S6Sc5 [#12]; r2SCAN, harmonic; r2SCAN-calculated lowest optical vibrational frequency at Γ (minus sign for imaginary modes) 157 cm-1; highest q = 0 phonon frequency from the analytic part of the r2SCAN dynamical matrix 341 cm-1; r2SCAN frequency of the softest cell-doubling mode (imaginary shown as negative) 93 cm-1; r2SCAN most negative phonon frequency (0 if no imaginary modes) 0 cm-1; maximum phonon wavenumber at the r2SCAN level 341 cm-1; average phonon frequency (r2SCAN) 233 cm-1
In4S4Sn [#205]; r2SCAN, harmonic; r2SCAN-calculated lowest optical vibrational frequency at Γ (minus sign for imaginary modes) 40 cm-1; highest q = 0 phonon frequency from the analytic part of the r2SCAN dynamical matrix 321 cm-1; r2SCAN frequency of the softest cell-doubling mode (imaginary shown as negative) 34 cm-1; r2SCAN most negative phonon frequency (0 if no imaginary modes) 0 cm-1; maximum phonon wavenumber at the r2SCAN level 323 cm-1; average phonon frequency (r2SCAN) 171 cm-1